DFT results

formula & case & functional & electron affinity (EA) [eV] \\
\hline
hafnium trisulphide (HfS$_3$) & ultrathin sheet, +2.4% in-plane biaxial strain & DFT-PBE & 4.87 \\
Bi2Se2Te & sheet, +0.75% biaxial strain in its plane & PBEsol+D3(BJ) & 4.74 \\